DFT results

## Zn2RuSc (111) (Fm-3m)
r²SCAN results
vacuum work function: 3.36 eV

## Ca3NF3 (Pm-3m)
r²SCAN+rVV10 results
volume per atom: 15.4 Å^3/atom

## Ga3Co2 (01-11) (P-3m1), non-spin-polarized
LDA results
vacuum work function: 4.82 eV

## Ga3Ru4Ta (I4/mmm)
r²SCAN, from the Fermi surface results
mean plasma frequency: 4.77 eV

## K2Te3 (potassium tritelluride) (Pnma)
r²SCAN+rVV10 results
formation energy from the elements: -0.86 eV atom⁻¹

## AlGe (10-12) (P63/mmc)
r²SCAN results
vacuum work function: 4.55 eV

## AlCo4Fe3 (Im-3m)
r²SCAN results
rigidity modulus: 121 GPa
Young modulus: 302 GPa

## Ga2Co4FeV (I41/amd)
r²SCAN results
calculated band-gap energy: 0.00 eV